Simulation summary

We ran DFT-r2SCAN on an O atom (bonded to 3 Ga; 3.65 Å from the defect) at interstitial H (charge +1; as a hydroxyl; nearest metals Ga at 2.4 Å, Ga at 2.6 Å, In at 2.7 Å, In at 2.8 Å and In at 2.8 Å) in non-crystalline InGaZnO$_{4}$ (remark: such values missed their lab check; a learned potential made the glass) and found that its C_Q (e²qQ/h) of ¹⁷O is 4.64 MHz and its EFG tensor asymmetry is 0.28.

We ran RPBE at r2SCAN's lattice on S on a lattice site adjacent to C on a lattice site in diamond cubic Si (Fd-3m, #227) (defect charge 0, point group C3v) and found that its mean C–Si distance over 3 neighbors of the defect C atom in a 64-site cell with one k-point is 1.880 Å and its mean S–Si distance over 3 neighbors of the defect S atom in a 64-site cell with one k-point is 2.323 Å.

When a PKA on the O sublattice of HfO$_{2}$ (monoclinic baddeleyite structure, axes a < b < c, β = 99°, bonded to 4 Hf, 192-atom cell at 0 K, kicked along [1 0.07 0.37], 61° from pointing at a bonded neighbour, on a line that passes 0.9 Å from the O atom 2.8 Å ahead, one trajectory after a recoil of 27.1 eV) is calculated with PBEsol on r2SCAN geometries (remark: not checked against measurements), the excess potential energy ΔE$_{pot}$ over the pristine lattice at the trajectory's highest-energy snapshot is 19.65 eV.

We ran HSE06 (partly with r2SCAN force constants) + T-matrix and Boltzmann transport on La substituting for Ga in alpha-GaN (defect charge q = 0, orientation-averaged) (remark: the same calculation in r2SCAN missed its lab check; from a small supercell, whose images affect the defect strongly) and found that its critical defect concentration for a 10% drop in κ$_{L}$ at 300 K is 2.4e+18 per cm³ and its critical defect concentration for a 50% drop in κ$_{L}$ at 300 K is 5.2e+19 per cm³.

When gaseous ScCl2Br (name: bromodichloroscandium) is calculated with r2SCAN-D4//ωB97X-D3(BJ) (remark: not checked against measurements), the IE_v is 10.53 eV, the ionization energy (adiabatic) is 10.25 eV, the EA_v is 1.67 eV, the AEA is 1.89 eV and the first VDE of the corresponding monoanion is 2.13 eV.

We ran harmonic transition-state theory on RPBE//rev-vdW-DF2 on Si$_{3}$H$_{8}$* → SiH$_{3}$SiH$_{2}$* + SiH$_{3}$* on the Si-terminated ZrSi$_{2}$(021) surface (c < a < b) (remark: the saddle is mainly another motion than the bond's breaking) and found that its base-10 logarithm of the per-site reverse rate constant in s⁻¹ at 300 °C and unit coverages is -2.5 and its log10 of the reactive sticking probability at 300 °C is -11.0.

We ran RPBE//rev-vdW-DF2 on hydrogen transfer from adsorbed CH$_{3}$C(CH$_{2}$)CH$_{3}$ to the Si-terminated (10-11) surface of hexagonal MoSi$_{2}$ to form adsorbed CH$_{3}$C(CH)CH$_{3}$ and found that its forward barrier E$_{a}$,fwd, referenced to the adsorbed reactant is 0.98 eV and its transition-state energy referenced to the vapour-phase reactant is 0.58 eV.

When gaseous AlMe3(OH2) (name: aquatrimethylaluminium) is calculated with r2SCAN-D4//ωB97X-D3(BJ) (remark: not checked against measurements), the IE_v is 8.66 eV and the ionization energy (adiabatic) is 7.81 eV.